DFT results

gas-phase oxidative-addition pathway from Rh(CH2CHCH2)(CO)2 + SiH2Cl2 to RhH(CH2CHCH2)(SiHCl2)(CO)2 | PW6B95-D3(BJ)//ωB97X-D3(BJ) (remark: the same calculation in ωB97M-V missed its lab check on transition metals' reaction enthalpies; a species has a lower, rearranged form) | heat of reaction ΔH at 298 K -26.7 kJ/mol
the gas-phase protolysis In(CH3)3 + HI → In(CH3)2I + CH4 | r²SCAN-D4//ωB97X-D3(BJ) | heat of reaction ΔH at 298 K -191.2 kJ/mol
gas-phase reaction WHF4 → WF3 + HF | ωB97M(2)//PBE0-D3(BJ) (remark: not checked against measurements) | heat of reaction at 298 K (ΔH, negative if exothermic) 194.7 kJ/mol
gas-phase reaction Ru(EtCp)(dmpd) + C6H5OH → Ru(OC6H5)(EtCp) + Hdmpd, second reactant: a molecular model of a phenolic hydroxyl; surface modeled: an oxidised carbon mask, or a resist; Hdmpd: 2,4-dimethyl-1,3-pentadiene, dmpd: 2,4-dimethylpentadienyl | PBE0-D3(BJ)//ωB97X-D3(BJ) (remark: not checked against measurements; the new group bends back onto the metal, which a surface may not allow) | heat of reaction ΔH at 298 K 145.8 kJ/mol
gas-phase reaction ZnBr2 → ZnBr + Br | optB88-vdW//PBE0-D3(BJ) | ΔH_rxn at 298 K 351.7 kJ/mol
the gas-phase protolysis TaF5 + (CH3)3CNH2 → Ta((CH3)3CNH)F4 + HF | r²SCAN-D4//ωB97X-D3(BJ) (remark: the same calculation in ωB97M-V missed its lab check on transition metals' reaction enthalpies) | heat of reaction ΔH at 298 K 59.5 kJ/mol
gas-phase reaction TaF4(NHtBu) → TaF4(NH2) + Me2C=CH2 | CCSD(T)//PBE0-D3(BJ) (remark: not checked against measurements) | heat of reaction at 298 K (ΔH, negative if exothermic) 68.2 kJ/mol
gas-phase reaction between TiI4 and atomic H yielding TiI3 and HI by abstraction | ωB97M-V//ωB97X-D3(BJ) (remark: this method missed its lab check on transition metals' reaction enthalpies) | heat of reaction ΔH at 298 K -101.5 kJ/mol | Gibbs free energy of reaction at 100 °C and 1 bar -125.8 kJ/mol | Gibbs free energy of reaction at 200 °C and 1 bar -132.6 kJ/mol | Gibbs free energy of reaction at 300 °C and 1 bar -139.1 kJ/mol | Gibbs free energy of reaction at 400 °C and 1 bar -145.6 kJ/mol
gas-phase reaction between SiCl4 and atomic H yielding SiCl3 and HCl by abstraction | r²SCAN-D4//ωB97X-D3(BJ) | heat of reaction ΔH at 298 K 17.1 kJ/mol
gas-phase silylation Ir(acac)(cod) + SiH4 → Ir(SiH3)(cod) + Hacac, Hacac: acetylacetone (enol), acac: acetylacetonate, cod: 1,5-cyclooctadiene | PW6B95-D3(BJ)//ωB97X-D3(BJ) (remark: not checked against measurements) | heat of reaction ΔH at 298 K 155.7 kJ/mol
gas-phase reaction SiCl3OH → SiCl2O + HCl | ωB97M-V//PBE0-D3(BJ) (remark: not checked against measurements) | ΔH_rxn at 298 K 285.3 kJ/mol
the gas-phase protolysis SnCl2 + HCOOH → Sn(HCOO)Cl + HCl | PW6B95-D3(BJ)//ωB97X-D3(BJ) | heat of reaction ΔH at 298 K 2.8 kJ/mol
gas-phase reaction RuCp(allyl)(CO) + NH3 → RuCp(NH2)(CO) + propene | CCSD(T)//PBE0-D3(BJ) (remark: not checked against measurements) | heat of reaction at 298 K (ΔH, negative if exothermic) 98.1 kJ/mol
gas-phase ligand exchange via proton transfer PtCl2(CO)2 + CH3CH(CH3)OH → Pt(CH3CH(CH3)O)Cl(CO)2 + HCl | PW6B95-D3(BJ)//ωB97X-D3(BJ) (remark: the same calculation in ωB97M-V missed its lab check on transition metals' reaction enthalpies) | heat of reaction ΔH at 298 K 73.1 kJ/mol
gas-phase reaction WOBr4 → WBr4 + O | RPBE//PBE0-D3(BJ) (remark: not checked against measurements) | ΔH_rxn at 298 K 592.4 kJ/mol
gas-phase reaction Te(OMe)2 + H2O → Te(OH)(OMe) + MeOH | ωB97M(2)//PBE0-D3(BJ) (remark: not checked against measurements) | heat of reaction at 298 K (ΔH, negative if exothermic) 10.3 kJ/mol
gas-phase oxidative addition MoCp2 + SiH4 → MoH(SiH3)Cp2 | PBE0-D3(BJ)//ωB97X-D3(BJ) (remark: the same calculation in ωB97M-V missed its lab check on transition metals' reaction enthalpies) | heat of reaction ΔH at 298 K -146.0 kJ/mol
gas-phase oxygen atom transfer reaction Pt(CH3)2 + N2O → PtO(CH3)2 + N2 | CCSD(T)//ωB97X-D3(BJ) (remark: the same calculation in ωB97M-V missed its lab check on transition metals' reaction enthalpies) | heat of reaction ΔH at 298 K -118.4 kJ/mol
gas-phase reaction InCl2(StBu) → InCl2(SH) + Me2C=CH2 | r²SCAN-D4//PBE0-D3(BJ) (remark: not checked against measurements) | heat of reaction at 298 K (ΔH, negative if exothermic) 77.6 kJ/mol
gas-phase reaction V(OMe)4 + H2O → V(OH)(OMe)3 + MeOH | ωB97M(2)//PBE0-D3(BJ) (remark: not checked against measurements) | heat of reaction at 298 K (ΔH, negative if exothermic) 13.6 kJ/mol
gas-phase reaction Zn(OMe)2 + NH3 → Zn(NH2)(OMe) + MeOH | ωB97M(2)//PBE0-D3(BJ) (remark: not checked against measurements) | heat of reaction at 298 K (ΔH, negative if exothermic) 10.6 kJ/mol
gas-phase formation of WHF5 and SiH3SiH2F from WF6 and Si2H6 via ligand exchange | CCSD(T)//ωB97X-D3(BJ) (remark: not checked against measurements) | heat of reaction ΔH at 298 K 49.7 kJ/mol
gas-phase reaction Y(OtBu)3 → Y(OH)(OtBu)2 + Me2C=CH2 | ωB97M-V//PBE0-D3(BJ) (remark: not checked against measurements) | heat of reaction at 298 K (ΔH, negative if exothermic) 65.1 kJ/mol | reaction Gibbs free energy at 298 K and 1 bar 12 kJ/mol | reaction Gibbs free energy at 500 K and 1 bar -28 kJ/mol | reaction Gibbs free energy at 700 K and 1 bar -67 kJ/mol
gas-phase reaction GaI3 + NH3 → GaI2(NH2) + HI | r²SCAN-D4//PBE0-D3(BJ) (remark: not checked against measurements) | heat of reaction at 298 K (ΔH, negative if exothermic) 79.0 kJ/mol
the gas-phase protolysis Al(CH3CH(CH3)O)(CH3)2 + HI → Al(CH3)2I + CH3CH(CH3)OH | CCSD(T)//ωB97X-D3(BJ) | heat of reaction ΔH at 298 K -14.2 kJ/mol
gas-phase formation of RuHF4 and SiH3SiH2F from RuF5 and Si2H6 via ligand exchange | ωB97M-V//ωB97X-D3(BJ) (remark: not checked against measurements) | heat of reaction ΔH at 298 K -211.0 kJ/mol | Gibbs free energy of reaction at 100 °C and 1 bar -217.8 kJ/mol | Gibbs free energy of reaction at 200 °C and 1 bar -219.3 kJ/mol | Gibbs free energy of reaction at 300 °C and 1 bar -220.7 kJ/mol | Gibbs free energy of reaction at 400 °C and 1 bar -222.1 kJ/mol
gas-phase reaction ZnMe2 + H2S → ZnMe(SH) + CH4 | PBE0-D3(BJ) (remark: not checked against measurements) | heat of reaction at 298 K (ΔH, negative if exothermic) -113.1 kJ/mol | ΔrS(298 K, 1 bar) 2 J/(mol K)
gas-phase oxidative addition MoCp(CO)(NO) + SiH4 → MoH(SiH3)Cp(CO)(NO) | r²SCAN-D4//ωB97X-D3(BJ) (ωB97X-V for some structures) (remark: the same calculation in ωB97M-V missed its lab check on transition metals' reaction enthalpies; the bond is only partly broken in the product) | heat of reaction ΔH at 298 K -151.4 kJ/mol
the gas-phase silylation Pt(CH2CHCH2)2 + Si2H6 → Pt(CH2CHCH2)(SiH3) + SiH3CH2CHCH2 | r²SCAN-D4//ωB97X-D3(BJ) (remark: not checked against measurements) | heat of reaction ΔH at 298 K 61.2 kJ/mol
the gas-phase reaction Al(N(CH3)2)(CH3)2 → Al(N(CH3)2)(CH3) + CH3 | optB88-vdW//PBE0-D3(BJ) (remark: not checked against measurements) | ΔH_rxn at 298 K 329.1 kJ/mol
the gas-phase reaction InCl2(NMe2) → InHCl2 + MeN=CH2 | ωB97M(2)//PBE0-D3(BJ) (remark: not checked against measurements) | heat of reaction at 298 K (ΔH, negative if exothermic) 97.4 kJ/mol
gas-phase reaction between WF6 and atomic H yielding WF5 and HF by abstraction | r²SCAN-D4//ωB97X-D3(BJ) (remark: the same calculation in ωB97M-V missed its lab check on transition metals' reaction enthalpies; strong spin-orbit coupling is left out) | heat of reaction ΔH at 298 K -19.5 kJ/mol